{"compound": "hexagonal TaRhP", "space_group": "P-62m", "method": "r²SCAN", "field gradient Vzz (Ta) [×10²¹ V/m²]": -20.7, "field gradient's asymmetry (Ta)": 0.10, "quadrupole coupling size (Ta) [MHz]": 1588, "highest NQR line (Ta) [MHz]": 340, "field gradient Vzz (Rh) [×10²¹ V/m²]": -4.59, "field gradient's asymmetry (Rh)": 0.58}
{"compound": "Remeika phase Tb3Co4Sn13", "method": "r²SCAN", "nearest neighbours (Co–Sn) [Å]": 2.58, "nearest neighbours (Sn–Sn) [Å]": 3.00, "nearest neighbours (Tb–Sn) [Å]": 3.29}